Computed values

## the gas-phase ion-pair formation e⁻ + MgCp(iPr) → MgCp⁻ + iPr⁺ + e⁻
CCSD(T)//ωB97X-D3(BJ) results
remark: not checked against measurements
thermodynamic threshold energy at 0 K: 8.74 eV